Computed values

We ran revPBE on N substituting for S in Mg2SSe (space group I-4m2) (1 in 8) (remark: doubtful: it includes the strain energy of another functional's geometry) and found that its substitution energy E_sub is 3.71 eV. When the Li_Na defect in NaCaHSiO4 (space group P21) (on 1 of 4 sublattice sites) is calculated with DFT-PBE (remark: doubtful: it includes the strain energy of another functional's geometry), the substitution energy E_sub is -0.16 eV. We ran DFT-PBEsol on the Pt_Co defect (site 2 of 2) in NbMoCo6 (space group P-6m2) (on 1 of 18 sublattice sites) and found that its substitution energy E_sub is -0.35 eV. When the Mn_Fe defect in bcc Fe (space group Im-3m) (on 1 of 32 sublattice sites) is calculated with DFT-PBEsol, the substitution energy E_sub is 0.20 eV. When the Si_Ga defect in ordered Ga0.25Al0.75As (space group Pm) (on 1 of 4 sublattice sites) is calculated with DFT-PBE, the substitution energy E_sub is 1.45 eV. When the As_S defect (site 3 of 3) in ordered CdS0.75Se0.25 (space group P3m1) (on 1 of 12 sublattice sites) is calculated with DFT-PBEsol, the substitution energy E_sub is 2.20 eV. We ran DFT-PBEsol on Sc substituting for Y in AlB2-type YB2 (space group P6/mmm) (1 in 8) and found that its substitution energy E_sub is -0.50 eV. We ran PET-OMat-S (machine-learned potential) on the Ni_Co defect in TiMoCo (space group Ima2) (on 1 of 8 sublattice sites) and found that its substitution energy E_sub is 0.01 eV. We ran DFT-PBEsol on the Pb_Ga defect (6-fold site) in ordered In0.5Ga0.5Sb (space group Cm) (on 1 of 8 sublattice sites) and found that its substitution energy E_sub is 0.14 eV. When Y substituting for Mg in MgZn3O4 (space group P3m1) (1 in 4) is calculated with DFT-PBEsol, the substitution energy E_sub is -0.59 eV. When Zr substituting for Ti (site 2 of 2) in Ti2HfCN2 (space group Imm2) (1 in 10) is calculated with DFT-PBEsol, the substitution energy E_sub is 0.12 eV. We ran r2SCAN+D3(BJ) on the N_S defect in rock-salt SrS (space group Fm-3m) (on 1 of 27 sublattice sites) (remark: doubtful: it includes the strain energy of another functional's geometry) and found that its substitution energy E_sub is 5.47 eV. When the Be_Ga defect (next to 3 As and 1 P) in Ga3PAs2 (space group P3m1) (on 1 of 12 sublattice sites) is calculated with vdW-DF (remark: doubtful: it includes the strain energy of another functional's geometry), the substitution energy E_sub is 0.61 eV. When the Zn_Al defect in Ti4CdAlC2 (space group P-6m2) (on 1 of 4 sublattice sites) is calculated with MACE-MPA-0 (machine-learned potential), the substitution energy E_sub is 0.66 eV. When the Zn_Al defect in ordered Ga0.5Al0.5P (space group R3m) (on 1 of 7 sublattice sites) is calculated with MACE-MPA-0 (machine-learned potential), the substitution energy E_sub is 0.51 eV. We ran DFT-r2SCAN on the Si_Ge defect (next to 4 Sn) in SnGe2 (space group P3m1) (on 1 of 16 sublattice sites) and found that its substitution energy E_sub is 0.21 eV. We ran DFT-r2SCAN on the Cu_Ni defect in Co3NiSi8 (space group Pm-3m) (on 1 of 4 sublattice sites) (remark: doubtful: it includes the strain energy of another functional's geometry) and found that its substitution energy E_sub is 1.38 eV. We ran DFT-PBE on the Nb_Ti defect in a sheet of CdTiCl6 (on 1 of 4 sublattice sites) and found that its substitution energy E_sub is 1.50 eV. When the Ba_Pb defect in PbF2 (space group Fm-3m) (on 1 of 8 sublattice sites) is calculated with DFT-PBE (remark: doubtful: it includes the strain energy of another functional's geometry), the substitution energy E_sub is -4.42 eV. When the O_N defect (site 2 of 6) in GaAl5N6 (space group Cm) (on 1 of 18 sublattice sites) is calculated with SevenNet-l3i5 (machine-learned potential), the substitution energy E_sub is -1.31 eV. We ran PET-MAD-S 1.6 (machine-learned potential) on the Si_Al defect in TiTaAlC (space group P-3m1) (on 1 of 8 sublattice sites) and found that its substitution energy E_sub is -0.06 eV. When the Se_Te defect in trigonal Te (on 1 of 27 sublattice sites) is calculated with DFT-PBEsol (remark: doubtful), the substitution energy E_sub is 0.02 eV. We ran TPSS on Li substituting for Na in NaLaTi2O6 (space group I-42m) (1 in 4) (remark: doubtful: it includes the strain energy of another functional's geometry) and found that its substitution energy E_sub is 0.19 eV. We ran MACE-MPA-0 (machine-learned potential) on I substituting for Te (site 1 of 4) in Sb4SeSTe4 (space group P1) (1 in 12) and found that its substitution energy E_sub is -0.34 eV. When the C_N defect (next to 3 Al and 3 Sc) in YScAlN3 (space group P3m1) (on 1 of 12 sublattice sites) is calculated with SevenNet-l3i5 (machine-learned potential), the substitution energy E_sub is 3.06 eV. We ran MACE-MPA-0 (machine-learned potential) on the Al_Cd defect in CaCdGeP2 (space group P63mc) (on 1 of 6 sublattice sites) and found that its substitution energy E_sub is -1.23 eV. When Zn substituting for Mg (site 2 of 2) in Mg4GeSnO8 (space group P3m1) (1 in 8) is calculated with DFT-PBE, the substitution energy E_sub is 3.03 eV. We ran SevenNet-0 (machine-learned potential) on the F_O defect in Na4OBr2 (space group I4/mmm) (on 1 of 5 sublattice sites) and found that its substitution energy E_sub is -1.99 eV. When the Pt_Ni defect in CoNiSi4 (space group P4/mmm) (on 1 of 4 sublattice sites) is calculated with MACE-MPA-0 (machine-learned potential), the substitution energy E_sub is 0.22 eV. When the P_Se defect (next to 3 Ti) in TiMoS2Se2 (space group P3m1) (on 1 of 8 sublattice sites) is calculated with rev-vdW-DF2, the substitution energy E_sub is 1.70 eV. When the Se_P defect in In3NPAs (space group P3m1) (on 1 of 4 sublattice sites) is calculated with DFT (LDA), the substitution energy E_sub is -0.54 eV. We ran AM05 on the Al_Zn defect in MgZnSnGeO6 (space group R3) (on 1 of 4 sublattice sites) (remark: doubtful: it includes the strain energy of another functional's geometry) and found that its substitution energy E_sub is -1.79 eV.